the reactant complex of the gas-phase abstraction CoH(PF3)4 + Cl → Co(PF3)4 + HCl, doublet by ωB97M-V//ωB97X-D3(BJ) (remark: not checked against measurements) -> relative enthalpy ΔH at 298 K (isolated reactants taken as zero) -164.6 kJ mol⁻¹
GaN(0001), with three Cl for every four top Ga atoms, band of the Ga-Cl stretch of Cl bonded to Ga (3 modes per cell), 1.0 nm² cell by DFT-PBEsol (remark: not checked against measurements; the slab has an unscreened polarization field; less sure, as it couples to atoms that were held) -> IR band intensity per simulation cell (electric field along the surface normal) 37 km/mol
isolated slab with 6 metal-atom layers built from bulk ferroelectric Pca21 ZrO2 in the (001) orientation, polar axis c, 1×2 cell, with 2 × (OH⁻ added on the positive face and H⁺ added on the negative face), doped with 2 Dy for Zr and 1 O vacancy per 53 Å² cell, dopants in the outermost cation layer at the polarization's positive face by PBEsol on r2SCAN+rVV10 geometries (remark: the same calculation in r2SCAN+rVV10 missed its lab check; includes a lasting rearrangement of the host; the doped film is only metastable with the dopants in the middle; includes a rearrangement of a face with the dopants in the middle) -> segregation energy of dysprosium relative to the middle of the film, negative if favourable -0.066 eV per Dy
rutile tin(IV) oxide (P42/mnm), complex formed by a N-on-O substitution and a Nb-on-Sn substitution, in its lowest form at each charge by DFT-HSE06 (remark: not checked against measurements) -> change in defect formation energy at -1.5% volumetric strain under hydrostatic deformation, charge state 0 1 meV, change in defect formation energy at +1.5% volumetric strain under hydrostatic deformation, charge state 0 0 meV, formation enthalpy change of the defect in charge state 0 with -2% equibiaxial strain in the (001) plane 30 meV, formation enthalpy change of the defect in charge state 0 with +2% equibiaxial strain in the (001) plane -26 meV, formation energy change ΔE_form of the defect in charge state 0 (uniaxial stress ∥ [100], -1% strain) 3 meV, formation energy change ΔE_form of the defect in charge state 0 (uniaxial stress ∥ [100], +1% strain) -3 meV
a-InGaO (In:Ga = 1:1), Ga atom (with a share of the trapped electrons; neighbours O at 1.89, 1.89 and 1.96 Å; nearest metal Ga at 2.66 Å; 1.53 Å from the defect) at an O vacancy (charge 0; the missing O was bonded to 3 Ga; nearest metals Ga at 1.5 Å, Ga at 1.6 Å, Ga at 2.4 Å, In at 3.4 Å and Ga at 3.4 Å) by DFT-r2SCAN (remark: a learned potential made the glass) -> defect-induced increase in the s-electron population of the atom's sphere 0.09
rearranged form of fluorinated α-Al2O3(1-102), with terminal F and bridging F, after replacing 1.6 O per nm² by 2 F each, 1.22 nm² cell by HSE06//r2SCAN+rVV10 (remark: a rebuilt layer, which a real surface needn't reach) -> shift of the vacuum level from the unmodified surface, relative to the potential deep in the slab 1.08 eV
the reaction Al(CH3)2Cl2* → Al(CH3)2Cl* + Cl* on Al/Cu-terminated θ-CuAl2(101) by harmonic transition-state theory on optB88-vdW//rev-vdW-DF2 (remark: the same calculation in rev-vdW-DF2 missed its lab check on barriers) -> log10(k1/s⁻¹), forward step, T = 200 °C 9.5, log10(k1/s⁻¹), forward step, T = 300 °C 9.9, log10(k1/s⁻¹), forward step, T = 400 °C 10.3, log10 kb (s⁻¹ per site, unit coverages) at 300 °C 7.1
a-GaZnO (Ga:Zn = 1:2), Ga atom (with a share of the trapped electrons; neighbours O at 1.87, 1.91 and 1.98 Å; nearest metal Zn at 2.37 Å; 2.91 Å from the defect) at interstitial H (charge -1; as a hydroxyl; nearest metals Zn at 2.3 Å, Zn at 2.4 Å, Zn at 2.4 Å, Zn at 2.7 Å and Ga at 2.9 Å) by r2SCAN ΔSCF (remark: not checked against measurements; a learned potential made the glass; it may ionize in a larger cell; metals trap two of the electrons, and in HSE06 such forms are almost never as stable as charge +1; includes a lasting rearrangement of the glass; without the cell's charged background, about 0.2 eV higher per unit of positive charge) -> Ga 2p XPS binding energy shift vs. the mean over Ga atoms in the defect-free film -0.84 eV
SiH2I2(a) → SiHI2(a) + H(a) on Si-terminated NiSi2(111) predosed to a coverage of 6.1 I atoms/nm², 1.15 nm² cell by rev-vdW-DF2 (remark: not checked against measurements) -> ΔE of reaction with adsorbates at infinite separation 0.07 eV
vacant O site near the interface between SiO2 and relaxed Si0.25Ge0.75(001), 1.4 Å into the amorphous SiO2 from interface 1, total charge 0, reaction: Si-Si + H2 → Si-H + H-Si by r2SCAN + harmonic transition-state theory (remark: one path at one site in one model; the reactants have a lower arrangement; only H's modes are counted; no tunnelling; not checked against measurements) -> KIE (kH/kD) of the forward reaction at 125 °C 2.1, KIE (kH/kD) of the forward reaction at 400 °C 2.1
bare tetragonal SrTiO3(001), TiO2-ended, ordered monolayer of the phosphonic acid C18H39O3P (R-PO(OH)2 → RPO3H* + H*, R = octadecyl, H* on a surface anion), 2.2 molecules per nm², 2 per cell by BEEF-vdW on rev-vdW-DF2 geometries (remark: not checked against measurements) -> SAM formation energy per molecule vs the unfunctionalized surface and gas-phase precursor (negative if exothermic) -3.79 eV
wurtzite zinc monoxide, interstitial Pd (Pd_i) diffusion, path: the lowest for long-range travel within one plane, charge +1 by DFT-HSE06 (remark: a rival form or path lies close; the supercell may bias an open shell's anisotropy; not checked against measurements) -> slope of migration energy vs. tensile biaxial strain in the (001) plane -62 meV/%, minimum strain derivative of the migration barrier over orientations, uniaxial stress along [100] (tensile strain positive) -40 meV/%, highest change in migration barrier per unit tensile strain over all orientations, uniaxial stress along [100] 28 meV/%
a-InGaZnO (In:Ga:Zn = 2:3:1), Ga atom (bonded to 4 O at 1.83 to 1.88 Å) (the 2nd highest in coupling of 5 such), defect-free, quenched sample 3 by HSE06 on r2SCAN geometries (remark: such values missed their lab check; a learned potential made the glass) -> ⁷¹Ga quadrupolar coupling constant C_Q 14.8 MHz
a-InZnO (In:Zn = 2:1), O atom (bonded to 2 In and 2 Zn; 2.61 Å from the defect) at interstitial H (charge -1; as H on metal; nearest metals Zn at 2.0 Å, In at 2.0 Å, Zn at 2.0 Å, Zn at 2.3 Å and Zn at 3.1 Å) by DFT-r2SCAN (remark: such values missed their lab check; a learned potential made the glass; it may ionize in a larger cell; usually not the lowest form at this charge) -> ¹⁷O quadrupole coupling C_Q (eQV_zz/h) 2.44 MHz, quadrupole asymmetry parameter η 0.25
CHOH* on C6H6-precovered Mo(321), 1.2 C6H6 nm⁻², 1.67 nm² cell by rev-vdW-DF2 -> net atoms-in-molecules (AIM) charge of the adsorbate -0.70 e, ΔΦ_ads 0.08 eV, ω_max of the adsorbate (harmonic) 3325 1/cm
slab model of the monoclinic HfO2 (-101) surface (P21/c, free-standing, 8 cation layers), with 3 H2O taken up on each face per 35 Å² cell by r2SCAN+rVV10 (remark: not checked against measurements; sensitive to the arrangement of H) -> absolute electrostatic potential energy difference between the vacuum regions on either side of the slab 0.01 eV
β-Si3N4(10-10) covered with NH2 (4.5 nm⁻²) and NH (4.5 nm⁻²), band of the antisymmetric N-H stretch of NH2 bonded to Si (2 modes per cell) at the reacting site after the step N-H* + HfCl4 → N-HfCl3* + HCl, 1.3 nm² cell by DFT-PBEsol (remark: such values missed their lab check in r2SCAN+rVV10; the product may have lower forms) -> harmonic freq. (intensity-weighted avg.) 3529 1/cm
a bilayer of MoSSe (S-Mo-Se from the bottom) on MoSSe (Se-Mo-S from the bottom) in AbA BcB stacking, under a vertical pressure of 1 GPa, sites lettered from the bottom, anions in capitals by rev-vdW-DF2 (remark: not checked against measurements) -> valence band edge Ev relative to the vacuum above the top surface -4.793 eV, CBM vs. vacuum (top surface) -3.979 eV
a-GaZnO (Ga:Zn = 2:1), O atom (bonded to 3 Ga at 1.87 to 1.94 Å), defect-free, quenched sample 7 by DFT-r2SCAN (remark: such values missed their lab check; a learned potential made the glass) -> ¹⁷O quadrupole coupling C_Q (eQV_zz/h) 5.83 MHz, quadrupole asymmetry parameter η 0.36
CH3CH2OH(ads) → CH3CH2O(ads) + H(ads) on acetylacetonate-covered Rh(111) (1.9 ligands/nm²), 1.57 nm² cell, acac: acetylacetonate by harmonic transition-state theory on optB88-vdW//rev-vdW-DF2 (remark: the same calculation in rev-vdW-DF2 missed its lab check on clean surfaces' barriers; the barrier may be too high, as the path starts above the reactants' lowest state; any barrier to entering the layer is left out) -> log10 of the unblocked reaction probability per gas-surface encounter at 300 °C (no blocking by the layer) -2.9
a-GaZnO (Ga:Zn = 1:1), O atom (bonded to 2 Ga and 1 Zn; 3.10 Å from the defect) at an O vacancy holding one H (charge +1; as H on metal; the missing O was bonded to 1 Ga and 2 Zn; nearest metals Zn at 2.0 Å, Ga at 2.1 Å, Zn at 2.3 Å, Ga at 2.9 Å and Ga at 3.2 Å) by LAK on r2SCAN geometries (remark: such values missed their lab check; a learned potential made the glass) -> ¹⁷O quadrupole coupling C_Q (eQV_zz/h) 5.02 MHz
zinc-blende GaP (F-43m), Te on P's site next to a vacancy of P, charge +1, spin 1/2, about C1 symmetry, nucleus: Te with 4 Ga at 2.62 to 2.89 Å, part of the defect, 4.24 Å from the atom with the most spin by r2SCAN on HSE06 geometries (remark: this charge is never the stable one) -> Voronoi spin population of the atom 0.012 electrons
substitutional N on an O site near the amorphous HfO2/amorphous InGa3Zn2O8 interface, 0.1 Å into the amorphous InGa3Zn2O8 from interface 1, at a site bonded to 2 Hf + 1 In by DFT-HSE06 (remark: one site in one model; one charge is only metastable; the glass itself may hold the carrier; includes a wider rearrangement of the stack; not converged with the cell's size; this method missed its lab check; includes rebonding) -> unrelaxed trap level (+3 → +2, initial-state geometry) above the valence band top of amorphous InGa3Zn2O8 3.92 eV, E(q = +2, geometry of q = +3) − E(q = +2, relaxed geometry) 1.00 eV, unrelaxed trap level (+2 → +3, initial-state geometry) above the valence band top of amorphous InGa3Zn2O8 1.44 eV, E(q = +3, geometry of q = +2) − E(q = +3, relaxed geometry) 1.49 eV, offset ΔQ of the potential energy minima in the configuration coordinate diagram, +3/+2 4.9 amu^½ Å
the aqueous cleavage of the Si-H bond of Si(CH3)3-H (a cluster model of hydrogen-rich SiC or SiCO) by OH⁻, 3 further explicit waters, etchant at 1 mol/L, associative path by ωB97M-V/C-PCM//B3LYP-D4 (remark: this method missed its lab check; in ωB97M-V/SMD it lies below a neighboring minimum, so is no barrier from that side) -> Gibbs energy ΔG of transition state 3 (hydrogen transfer step) with respect to infinitely separated reactants at 25 °C 23.3 kJ mol⁻¹
isolated Fe adatom at the A-type step (square microfacet) of Co(0001) by RPBE -> ΔE(terrace → step foot) -0.567 eV
gold dialuminide (AuAl2) (Fm-3m), Br interstitial defect, most stable site, Br next to 4 Al and 1 Au, host Au displaced off the lattice sites, Br taken from HBr with release of H2 by RPBE on rescaled r2SCAN geometries (remark: not checked against measurements; the lowest interstitial has a host atom off its site, which may take a high barrier to reach; in the undisturbed crystal it would dissolve less, bind to vacancies much more strongly and perhaps move faster) -> heat of solution without zero-point correction 3.65 eV, energy of dissolution (r2SCAN ZPVE included) 3.64 eV
α-cristobalite SiO2(101) with 4.9 nm⁻² of single (non-geminal) silanols and 1.2 nm⁻² of added HF, recoil ejection of H2O from the surface, kick along the outward normal to the group H2O as a whole, which has no covalent bonds to the surface and whose H lies 0.12 Å below the highest atom, 1.63 nm² cell at 0 K, one trajectory after a recoil of 0.8522 eV by r2SCAN molecular dynamics (remark: may be off, as the trajectory didn't conserve energy well) -> largest slab-atom displacement at the moment the ejected H2O comes clear 0.28 Å
a shorted capacitor of tetragonal (P4mm) PbZr0.5Ti0.5O3 (001) between Ni(001) electrodes, 17 cation planes thick, ending in (Zr,Ti)O2, ordered alloy, fcc Ni strained to fit the film, abrupt single-domain model by PBEsol with a finer k-mesh on r2SCAN+rVV10 geometries (remark: the same calculation in HSE06 missed its lab check; carriers spilled into the film in r2SCAN+rVV10, so barriers and fields reflect a pinned band edge, not the interface) -> n-type Schottky barrier with polarisation pointing away from the interface 1.25 eV, electron Schottky barrier height with polarization pointing toward the interface -0.14 eV, depth of the valence-band maximum below the electrode Fermi level (P away from the interface) 1.17 eV, Schottky barrier for holes ΦBp (P toward the contact) 2.56 eV
reaction Zr(CH3)2Cp2* → Zr(CH3)2(Cp)* + (Cp)* on Al-terminated D023-ZrAl3(110) by harmonic transition-state theory on RPBE//rev-vdW-DF2 (remark: the barrier may be far too high, as the path may not begin at the reactant's lowest pose; the saddle is mainly another motion than the bond's breaking; the reactant is unbound in this method, so this means little) -> log10(k1/s⁻¹), forward step, T = 200 °C -5.0, log10(k1/s⁻¹), forward step, T = 300 °C -1.9, log10(k1/s⁻¹), forward step, T = 400 °C 0.3
cubic diamond (carbon), C interstitial, charge -1, D2 but nearly D2d symmetry, local vibrational mode: the 2nd highest of 2 by DFT-r2SCAN -> Δω_harm (¹²C→¹³C at defect C) -35.9 1/cm
amorphous In-Ga-Zn oxide (In:Ga:Zn = 1:3:2), Ga atom (bonded to 4 O; 3.66 Å from the defect) at an O vacancy holding one H (charge +1; as H on metal; the missing O was bonded to 1 Ga and 3 Zn; nearest metals Zn at 1.9 Å, Zn at 1.9 Å, Ga at 2.4 Å, Zn at 3.0 Å and Ga at 3.4 Å) by DFT-r2SCAN (remark: not checked against measurements; a learned potential made the glass; without the cell's charged background, about 0.2 eV higher per unit of positive charge; with the core hole its sign may differ) -> Ga 1s BE shift (initial state only) vs. mean Ga BE of the defect-free film -0.05 eV, initial-state ΔBE(Ga 1s) vs. the same atom without the defect -0.03 eV
monoclinic zirconium(IV) oxide, Au-on-Zr substitution, charge -2, spin 1/2, about C1 symmetry, nucleus: Zr with 7 O at 2.07 to 2.30 Å, 3.05 Å from the atom with the most spin by PBEsol on HSE06 geometries (remark: not checked against measurements) -> ⁹¹Zr nuclear quadrupole coupling constant (NQCC) -20.4 MHz